Computed values

Crystal; Symmetry; System; Functional; CBM depth below vacuum [eV]
Ba₂Cu₂Cd₂S₅(100) surface; C2/m; 6.6 Å film; HSE06; 2.00